[DFT (PBEsol)] Yb₄S₃O [Pm-3m] (remark: doubtful: it includes the strain energy of another functional's geometry): energy of mixing ΔE_mix (reference states: YbO and YbS, both in space group Fm-3m) = 142.7 meV per atom